First-principles data

According to RPBE//rev-vdW-DF2, the reaction Rh(cod)(Cp)* → Rh(cyclo[CCHCHCHCH])(cod)* + H* on Rh(211) precovered with 7.9 NH per nm² (1.78 nm² cell, cod: 1,5-cyclooctadiene) (remark: the reactant is unbound in this method, so this means little) has a barrier height from the adsorbed reactant to the transition state of 1.13 eV.
According to binary-encounter-Bethe (BEB) theory on G0W0 levels//ωB97X-D3(BJ), gaseous TaCl3Br2 (name: dibromotrichlorotantalum) (remark: not checked against measurements) has a Maxwellian electron-impact ionization rate coefficient at Te = 2 eV of 5e-16 m³/s, a Maxwellian electron-impact ionization rate coefficient at Te = 3 eV of 4.7e-15 m³/s, a Maxwellian electron-impact ionization rate coefficient at Te = 5 eV of 3.3e-14 m³/s and a Maxwellian electron-impact ionization rate coefficient at Te = 10 eV of 1.7e-13 m³/s.
At the r²SCAN+rVV10 level, a surface Au atom (bonded to 9 Au, and to Ti of the adsorbate; level with the adsorbate-free surface's top heavy atom; one of 3 alike) beside the adsorbed product of the step TiCl4 → TiCl3* + Cl* on bare Au(111) (coverage 0.86 per nm²) (remark: the real surface's full reconstruction is left out; the product may have lower forms) shows a shortest Au-Au bond distance of 2.86 Å, a length of the longest gold–gold bond of 2.96 Å and a d(Au–Ti_ads) of 2.89 Å.
According to DD-r²SCAN, C on O's site next to La on Hf's site in monoclinic HfO2 (P21/c) (in its lowest form at each charge) (remark: not checked against measurements) has a defect relaxation volume for q = 0 of 18.3 Å3.
According to r²SCAN ΔSCF on r²SCAN+rVV10 geometries, a surface O atom (bonded to H and 2 Al, and to Zr of the adsorbate; donating an H bond to O; 1.2 Å below the adsorbate-free surface's top heavy atom) beside intact adsorbed Zr(NMe2)4 on amorphous Al2O3 with 7.2 OH per nm² (coverage 0.45 per nm²) (remark: its lab check passed, but had no case like this; one small patch, and a learned potential made the glass; the surface is metastable, as it has a lower form; at best metastable, as a reacted form is lower) has a BE(O 1s) relative to E_vac of the surface prior to adsorption (single-line experimental calibration) of 537.22 eV, a ΔBE(O 1s) vs. the substrate peak of 1.19 eV, an initial-state contribution to the O 1s core-level shift relative to the substrate peak of 1.03 eV and an O 1s final-state shift vs. the substrate line of 0.16 eV.
According to r²SCAN+rVV10, the band of the antisymmetric deformation of CH3 bonded to C (mixed with the scissor of CH2 bonded to two C; 2 modes per cell) at the reacting site after the step O-H* + O-Si(nPr)Cl2* → (O)2Si(nPr)Cl* + HCl (earlier: Si(nPr)Cl3 binds at O-H and loses Cl as HCl) on amorphous SiO2 with 4.1 OH per nm² (1.5 nm² cell) (remark: not checked against measurements; one small patch, and a learned potential made the glass; the product may have lower forms) has a surface-normal component of the infrared intensity per cell of 3.0 km/mol.
According to PBEsol (partly with r²SCAN force constants) + T-matrix and Boltzmann transport, cobalt at an interstitial site in alpha-germanium (q = +1, 2S = 2, no scattering by free electrons or holes) (remark: the same calculation in r2SCAN missed its lab check on dopants that give free carriers; leaves out scattering by the defect's spin or reorientation; the host's gap nearly or wholly closes in this functional; sensitive to a small gap between the defect's levels) has a phonon thermal conductivity at room temperature and a defect density of 1 × 10¹⁷ cm⁻³ of 49.9 W/m-K, a lattice thermal conductivity at room temperature for a defect concentration of 1 × 10¹⁸ cm⁻³ of 49.4 W/m-K, a κ_lat(300 K) at a defect concentration of 1×10¹⁹ cm⁻³ of 45.8 W/m-K, a lattice thermal conductivity at room temperature for a defect concentration of 1 × 10²⁰ cm⁻³ of 33.6 W/m-K and a κL at room temperature with 1 × 10²¹ defects/cm³ of 17.2 W/m-K.
According to LAK on r²SCAN geometries, an O atom (bonded to 1 In and 3 Zn; 3.83 Å from the defect) at an O vacancy (charge +2; the missing O was bonded to 2 In, 1 Ga and 1 Zn; nearest metals Zn at 2.0 Å, Ga at 2.5 Å, In at 2.6 Å, In at 2.7 Å and Ga at 2.8 Å) in amorphous mixed oxide of indium, gallium and zinc in the atomic proportions 2:1:2 (remark: such values missed their lab check; a learned potential made the glass) has an oxygen-17 quadrupolar coupling C_Q of 1.67 MHz.
At the r²SCAN level, Mg diffusion along the coincidence interface of Cu(111) with Ti(0001) (4:3 coincidence cell, rotation angle 30°, Ti strained by -0.6% and -0.6%) (remark: this method missed its lab check; an idealized interface) shows a migration barrier of the Mg_Cu–V_Cu complex in the [-101] direction of 1.11 eV and a migration barrier of the Mg_Cu–V_Cu complex in the [1-21] direction of 1.11 eV.
According to DD-r²SCAN, gold at a substitutional site paired with vanadium at an interstitial site in c-elemental silicon (total magnetic moment 2 μB for q = 0 and 3 μB for q = -1) (remark: such barriers missed their lab check, and real ones can be far lower) has an Eb (Marcus), electron capture, q = 0 of 0.34 eV.
At the r²SCAN-D4/SMD//B3LYP-D4 with no outer waters level, the complexation reaction [Zr(OH)4(H2O)2] + C8H6O4 ⇌ [Zr(C8H4O4)(OH)2(H2O)3] + H2O in aqueous medium (ligand, in any protonation state: phthalate) (remark: not checked against measurements, and ωB97M-V/SMD's mean absolute error on binding constants is 9.3 log units) shows a log K at 25 °C of 8.1.
According to TASK on r²SCAN+rVV10 geometries, (0001)-oriented wurtzite Al0.67Sc0.33N between shorted (111)-oriented platinum electrodes (8 cation planes thick, ordered alloy with zigzag chains of the rarer cation, fcc Pt strained to fit the film, single domain, with 1/3 F added for each outermost cation at its top interface, polarized away from the top interface) (remark: the same calculation in HSE06 missed its lab check; an interface reacted) has an n-type Schottky barrier with polarisation pointing away from the interface of 2.58 eV, a Φn (P pointing toward the interface) of 2.70 eV, a Φp (P pointing away from the interface) of 1.41 eV and a hole Schottky barrier height with polarization pointing toward the interface of 1.29 eV.
At the LDA on r²SCAN+rVV10 geometries level, an isolated slab with 6 metal-atom layers built from bulk ferroelectric Pca21 ZrO2 in the (010) orientation (polar axis: c, supercell: 2×1 (54 Å²), surfaces: bare, defects per supercell: 2 Gd_Zr + 1 V_O, dopant position: outermost cation layer) (remark: not checked against measurements) shows a doping reaction energy (reactant: bixbyite Gd2O3, by-product: monoclinic ZrO2) of -0.221 eV per Gd and a doping-induced change in the vacuum level difference (dopant-side surface minus opposite surface) of -1.50 eV.
At the LAK on r²SCAN geometries level, a Ga atom (neighbours O at 1.84, 1.87, 1.92 and 1.97 Å; H at 1.73 Å; nearest metal In at 3.11 Å; 1.73 Å from the defect) at an O vacancy with one H 4.3 Å away (charge -1; as H on metal; the missing O was bonded to 2 In and 1 Ga; the metals nearest to the vacant site are In at 1.8 Å, In at 2.0 Å, In at 2.2 Å, In at 2.3 Å and In at 3.8 Å) in amorphous In-Ga mixed oxide with a molar In-to-Ga ratio of 2:1 (remark: such values missed their lab check; a learned potential made the glass; it may ionize in a larger cell; metals trap two of the electrons, and in HSE06 such forms are almost never as stable as charge +1) shows a ⁷¹Ga quadrupole coupling constant (C_Q) of -10.6 MHz and a ηQ of 0.23.
According to harmonic transition-state theory on RPBE//rev-vdW-DF2, the loss of one I atom from adsorbed MoO2I2 to the Mo(110) surface, leaving MoO2I* and I*, at a CH3 precoverage of 7.1 per nm² (in-plane cell area 1.12 nm²) (remark: the barrier may be too high, as the path starts above the reactants' lowest state; the saddle has no imaginary mode on a rigid slab; DFT didn't follow the whole path; may be too fast, as any rise to the separated fragments isn't counted) has a log₁₀ of the forward rate constant kf (s⁻¹) at 200 °C of 2.8, a log₁₀ of the forward rate constant kf (s⁻¹) at 300 °C of 4.4, a log₁₀ of the forward rate constant kf (s⁻¹) at 400 °C of 5.5 and a log10 of the reactive uptake coefficient at 300 °C, excluding site blocking by the layer of -10.8.
At the r²SCAN-D4/SMD//B3LYP-D4 level, hydrolysis of the Si–N bond in the silicon nitride cluster model SiF3-N(SiH3)2 by water in aqueous solution (neat H₂O, associative path, 4 added explicit H₂O) (remark: this method missed its lab check) shows a relative Gibbs energy of TS4 (Si-N bond breaking, 25 °C, separated reactants set to zero) of 6.1 kJ mol⁻¹ and a Gibbs energy ΔG of the post-reactive complex relative to the reactants at infinite separation (25 °C) of -23.5 kJ mol⁻¹.